Task: estimate the r2SCAN result for C₂N₂ [Pbca, #61].
Answer: modulus of elasticity in shear 3 GPa and Young modulus 7 GPa

Task: estimate the r2SCAN result for thallium arsenide (Tl₁₂As) [Im3̄, #204].
Answer: modulus of elasticity in shear 3 GPa and Young modulus 8 GPa

Q: What does r2SCAN give for ZrW2O8 [C2/c]?
A: The modulus of elasticity in shear is 44 GPa and the Young modulus is 115 GPa.

Task: estimate the r2SCAN result for La10Sn4O3 [I4/mmm].
Answer: modulus of elasticity in shear 32 GPa and Young modulus 84 GPa

Task: estimate the r2SCAN result for calcium gold germanide (Ca₃AuGe₃) [C2/m, #12].
Answer: modulus of elasticity in shear 40 GPa and Young modulus 97 GPa

Q: What does r2SCAN give for ThRe2Al10 [Cmcm]?
A: The modulus of elasticity in shear is 79 GPa and the Young modulus is 197 GPa.

Task: estimate the r2SCAN result for CdZnGe2P4 [I-4].
Answer: modulus of elasticity in shear 46 GPa and Young modulus 115 GPa

Q: What does r2SCAN give for ScZr5N4 [C2/m]?
A: The modulus of elasticity in shear is 103 GPa and the Young modulus is 259 GPa.

Q: What does r2SCAN give for titanium tantalum nitride (Ti₄TaN₅) [I4/m, #87]?
A: The modulus of elasticity in shear is 195 GPa and the Young modulus is 482 GPa.

Task: estimate the r2SCAN+rVV10 result for SiP₂O₇ [P6₃/m, #176].
Answer: modulus of elasticity in shear 75 GPa and Young modulus 178 GPa

Q: What does r2SCAN give for ZrPt₈ intermetallic [I4/mmm, #139]?
A: The modulus of elasticity in shear is 85 GPa and the Young modulus is 229 GPa.

Task: estimate the PBEsol result for HfTaN [P4/nmm].
Answer: modulus of elasticity in shear 109 GPa and Young modulus 284 GPa

Task: estimate the r2SCAN result for BeAl2SiN4 [Pmn21].
Answer: modulus of elasticity in shear 149 GPa and Young modulus 364 GPa

Task: estimate the r2SCAN result for lanthanum molybdenum oxide (LaMoO₄) [I4₁/a, #88].
Answer: modulus of elasticity in shear 28 GPa and Young modulus 78 GPa

Q: What does r2SCAN+U give for orthorhombic NdFeO₃?
A: The modulus of elasticity in shear is 86 GPa and the Young modulus is 222 GPa.

Q: What does r2SCAN give for Γ-Fe₄Zn₉?
A: The modulus of elasticity in shear is 53 GPa and the Young modulus is 137 GPa.

Task: estimate the r2SCAN result for lithium zirconium tungsten oxide (Li₂ZrWO₆) [R3, #146].
Answer: modulus of elasticity in shear 78 GPa and Young modulus 192 GPa

Task: estimate the r2SCAN+rVV10 result for potassium gallium antimonide (KGaSb₄) [Pnma, #62].
Answer: modulus of elasticity in shear 19 GPa and Young modulus 45 GPa

Q: What does r2SCAN+rVV10 give for vanadium rhodium silicide (V₆RhSi) [Pm3̄, #200]?
A: The modulus of elasticity in shear is 107 GPa and the Young modulus is 276 GPa.

Q: What does r2SCAN give for Sc8Se3S4 [C2/m]?
A: The modulus of elasticity in shear is 47 GPa and the Young modulus is 119 GPa.

Q: What does r2SCAN give for LaGeSi [Imma, #74]?
A: The modulus of elasticity in shear is 25 GPa and the Young modulus is 67 GPa.

Q: What does r2SCAN give for Ti₃ON [C2/m, #12]?
A: The modulus of elasticity in shear is 96 GPa and the Young modulus is 249 GPa.

Task: estimate the r2SCAN+rVV10 result for ZnBe2Se3 [Cc].
Answer: modulus of elasticity in shear 46 GPa and Young modulus 114 GPa

Task: estimate the r2SCAN result for Nb₅Ge₃B [P6₃/mcm, #193].
Answer: modulus of elasticity in shear 120 GPa and Young modulus 299 GPa

Q: What does r2SCAN+D4 give for ZrGeSb [P4/nmm, #129]?
A: The modulus of elasticity in shear is 82 GPa and the Young modulus is 195 GPa.

Task: estimate the r2SCAN result for titanium chromium rhodium boride (TiCrRh₂B₂) [P6̄2m, #189].
Answer: modulus of elasticity in shear 131 GPa and Young modulus 331 GPa

Q: What does r2SCAN+rVV10 give for Y₆C₂N [C2/m, #12]?
A: The modulus of elasticity in shear is 32 GPa and the Young modulus is 83 GPa.

Task: estimate the r2SCAN result for Ni₉SiSb₂ [P3̄m1, #164].
Answer: modulus of elasticity in shear 83 GPa and Young modulus 218 GPa

Q: What does r2SCAN give for scandium sulfide (Sc₃S₄) [I4/mmm, #139]?
A: The modulus of elasticity in shear is 60 GPa and the Young modulus is 148 GPa.

Task: estimate the r2SCAN result for HfSiS [P4/nmm, #129].
Answer: modulus of elasticity in shear 98 GPa and Young modulus 239 GPa

Task: estimate the r2SCAN result for silver gallium aluminum sulfide (Ag₂GaAlS₄) [I4̄, #82].
Answer: modulus of elasticity in shear 20 GPa and Young modulus 55 GPa

Task: estimate the r2SCAN result for RbAlSi3O8 [P-1].
Answer: modulus of elasticity in shear 31 GPa and Young modulus 79 GPa